DFT results

compound & space group & functional & mean atomic volume [Å³ per atom] \\
\hline
InAlSnO5 & P21/c & r2SCAN+rVV10 & 12.3 \\
Cu2 O4 Ti1 & P2/m & r2SCAN+U+rVV10 & 10.5 \\